r2SCAN meta-GGA run on amorphous InGaZnO4 (a-InGaZnO4), O atom (bonded to 1 In, 1 Ga and 2 Zn; 3.04 Å from the defect) at interstitial H (charge -1; as a hydroxyl; nearest metals Ga at 2.3 Å, Ga at 2.5 Å, Zn at 2.8 Å, In at 2.9 Å and In at 3.0 Å) (remark: such values missed their lab check; a learned potential made the glass; it may ionize in a larger cell; metals trap two of the electrons, and in HSE06 such forms are almost never as stable as charge +1; includes a lasting rearrangement of the glass) finished: NQCC C_Q for ¹⁷O = 3.98 MHz, η_Q = 0.18